reaction Al(N(CH3)2)(CH3)* → Al(CH3)* + N(CH3)2* on Mo(110) by optB88-vdW//rev-vdW-DF2 (remark: this method puts whole depositions too far uphill) -> reaction energy with each species adsorbed separately -0.19 eV